{"formula": "MnCaF6", "sg": "No. 148", "xc": "r2SCAN+U", "average sound velocity v_m [km/s]": 2.25, "maximum speed of sound in any direction [km/s]": 5.23, "min. single-crystal sound speed (all directions) [km/s]": 1.43, "polycrystalline specific acoustic impedance ρv_L [MRayl]": 11.1, "amorphous limit of the lattice thermal conductivity at 300 K from the Cahill model [W/mK]": 0.75}
{"formula": "InAlO3", "sg": "P63/mmc", "xc": "r²SCAN", "average sound velocity v_m [km/s]": 4.59, "maximum speed of sound in any direction [km/s]": 7.91, "min. single-crystal sound speed (all directions) [km/s]": 3.70, "polycrystalline specific acoustic impedance ρv_L [MRayl]": 44.4, "amorphous limit of the lattice thermal conductivity at 300 K from the Cahill model [W/mK]": 1.38}
{"formula": "LiBeAs", "sg": "P4/nmm", "xc": "rev-vdW-DF2", "average sound velocity v_m [km/s]": 3.45, "maximum speed of sound in any direction [km/s]": 6.60, "min. single-crystal sound speed (all directions) [km/s]": 1.91, "polycrystalline specific acoustic impedance ρv_L [MRayl]": 19.0, "amorphous limit of the lattice thermal conductivity at 300 K from the Cahill model [W/mK]": 0.98}
{"formula": "Na2Se2O7", "sg": "No. 2", "xc": "r²SCAN", "average sound velocity v_m [km/s]": 2.35, "maximum speed of sound in any direction [km/s]": 4.64, "min. single-crystal sound speed (all directions) [km/s]": 1.58, "polycrystalline specific acoustic impedance ρv_L [MRayl]": 13.2, "amorphous limit of the lattice thermal conductivity at 300 K from the Cahill model [W/mK]": 0.73}
{"formula": "AlYTeO6", "sg": "No. 163", "xc": "r²SCAN", "average sound velocity v_m [km/s]": 4.45, "maximum speed of sound in any direction [km/s]": 8.09, "min. single-crystal sound speed (all directions) [km/s]": 3.45, "polycrystalline specific acoustic impedance ρv_L [MRayl]": 38.5, "amorphous limit of the lattice thermal conductivity at 300 K from the Cahill model [W/mK]": 1.30}
{"formula": "Pt2Te2Se", "sg": "No. 166", "xc": "r²SCAN", "remark": "metallic, and in good metals electrons carry most of the heat", "average sound velocity v_m [km/s]": 1.37, "maximum speed of sound in any direction [km/s]": 3.68, "min. single-crystal sound speed (all directions) [km/s]": 0.98, "polycrystalline specific acoustic impedance ρv_L [MRayl]": 24.8, "amorphous limit of the lattice thermal conductivity at 300 K from the Cahill model [W/mK]": 0.35}
{"formula": "alpha-quartz-type BeF2", "xc": "r2SCAN+U", "average sound velocity v_m [km/s]": 3.50, "maximum speed of sound in any direction [km/s]": 5.64, "min. single-crystal sound speed (all directions) [km/s]": 2.60, "polycrystalline specific acoustic impedance ρv_L [MRayl]": 11.8, "amorphous limit of the lattice thermal conductivity at 300 K from the Cahill model [W/mK]": 1.14}
{"formula": "scheelite-type TcNaO4", "sg": "No. 88", "xc": "r²SCAN", "average sound velocity v_m [km/s]": 2.33, "maximum speed of sound in any direction [km/s]": 3.89, "min. single-crystal sound speed (all directions) [km/s]": 1.94, "polycrystalline specific acoustic impedance ρv_L [MRayl]": 14.3, "amorphous limit of the lattice thermal conductivity at 300 K from the Cahill model [W/mK]": 0.73}
{"formula": "V3ScO9", "sg": "No. 15", "xc": "r2SCAN+U", "average sound velocity v_m [km/s]": 3.27, "maximum speed of sound in any direction [km/s]": 5.60, "min. single-crystal sound speed (all directions) [km/s]": 2.41, "polycrystalline specific acoustic impedance ρv_L [MRayl]": 13.2, "amorphous limit of the lattice thermal conductivity at 300 K from the Cahill model [W/mK]": 0.85}
{"formula": "Sc2ZnS4", "sg": "No. 227", "xc": "r²SCAN", "average sound velocity v_m [km/s]": 3.76, "maximum speed of sound in any direction [km/s]": 6.61, "min. single-crystal sound speed (all directions) [km/s]": 2.92, "polycrystalline specific acoustic impedance ρv_L [MRayl]": 20.7, "amorphous limit of the lattice thermal conductivity at 300 K from the Cahill model [W/mK]": 0.85}
{"formula": "CuTmO2", "sg": "No. 166", "xc": "r²SCAN", "average sound velocity v_m [km/s]": 2.51, "maximum speed of sound in any direction [km/s]": 6.50, "min. single-crystal sound speed (all directions) [km/s]": 1.45, "polycrystalline specific acoustic impedance ρv_L [MRayl]": 38.1, "amorphous limit of the lattice thermal conductivity at 300 K from the Cahill model [W/mK]": 0.82}
{"formula": "AgIn2AsS2", "sg": "I-4m2", "xc": "r2SCAN+rVV10", "average sound velocity v_m [km/s]": 2.04, "maximum speed of sound in any direction [km/s]": 4.34, "min. single-crystal sound speed (all directions) [km/s]": 1.44, "polycrystalline specific acoustic impedance ρv_L [MRayl]": 20.9, "amorphous limit of the lattice thermal conductivity at 300 K from the Cahill model [W/mK]": 0.47}